First-principles data

A Cd$_\text{In}$ center in Cu$_{6}$InO$_{8}$ (#225) (1 in 4) was studied in r2SCAN, where its substitution energy E$_{sub}$ equals 2.15 eV.
Within HSE06, a Cu$_\text{Ag}$ center in Au$_{5}$Ag (#65) (1 in 6) is found to have a substitution energy E$_{sub}$ of 0.04 eV.
Pb substituting for In (4-fold site) in Ni3In7 (Im-3m) (1 in 28) was studied in r2SCAN+rVV10+SOC (remark: doubtful: it includes the strain energy of another functional's geometry), where its substitution energy E$_{sub}$ equals 0.48 eV.
A Zr$_\text{Co}$ center (site 1 of 2) in C14 Laves phase TaCo$_{2}$ (1 in 24) was studied in r2SCAN+rVV10, where its substitution energy E$_{sub}$ equals 1.09 eV.
Within HSE06, Mo-site vanadium in MoAl$_{5}$ (#182) (1 in 6) is found to have a substitution energy E$_{sub}$ of 0.52 eV.
Within LDA, As substituting for Se in Cu2HgGeS3Se (Cm) (1 in 4) (remark: doubtful: it includes the strain energy of another functional's geometry) is found to have a substitution energy E$_{sub}$ of 0.92 eV.
A Bi$_\text{Si}$ center in C40 WSi$_{2}$ (1 in 18) was studied in MACE-MPA-0 (machine-learned potential), where its substitution energy E$_{sub}$ equals 4.88 eV.
Cr-site vanadium in Ag$_{2}$Cr$_{2}$O$_{7}$ (#12) (1 in 6) was studied in PBEsol (remark: doubtful), where its substitution energy E$_{sub}$ equals -0.96 eV.